First-principles data

DFT-r2SCAN gives monoclinic IBr$_{3}$Cl$_{2}$ in C2/c a V$_{zz}$(Cl) of 44.30 10²¹ V/m², an EFG asymmetry parameter η at Cl of 0.04, a ³⁵Cl NQR frequency of 43.77 MHz and a magnitude of the quadrupole coupling constant (QCC) of ³⁵Cl of 87.51 MHz.
DFT-r2SCAN predicts that tetragonal LiPt$_{3}$Hg$_{2}$H in P4/mmm has a cell volume per atom of 14.3 Å³/atom.